Computed values

At the r²SCAN+rVV10 level, P6_3/mcm Zr5Al3C(10-10) deposited on Pbam Bi2Al4O9(100) shows a d_min (film–substrate) of 1.80 Å and a potential step due to the interface dipole of 2.47 eV.

According to r²SCAN+rVV10, Pnma PtSi(011) deposited on P4/nbm BaAl2Te4(100) has a d_min (film–substrate) of 2.58 Å and a potential step due to the interface dipole of 0.718 eV.

According to r²SCAN+rVV10, Fm-3m Ag(111) deposited on P2_1/c ZnAs2(100) has a d_min (film–substrate) of 2.55 Å and a potential step due to the interface dipole of 0.303 eV.

According to r²SCAN+rVV10, P-6m2 WC(10-10) deposited on Pnma LaYO3(100) has a d_min (film–substrate) of 1.44 Å and a potential step due to the interface dipole of 2.34 eV.